Calculated properties

PET-OMat-S (machine-learned potential) gives ordered KMgAs0.5Sb0.5 in P4mm a bulk elastic modulus of 24 GPa.
optPBE-vdW predicts that Zr2Sn2SSe7 in P3m1 has a bulk elastic modulus of 28 GPa.
PET-OMat-S (machine-learned potential) predicts that AgZn4 in Immm has a bulk elastic modulus of 73 GPa.
PET-MAD-S 1.6 (machine-learned potential) predicts that Y4GeBiTe2 in P2/m has a bulk elastic modulus of 53 GPa.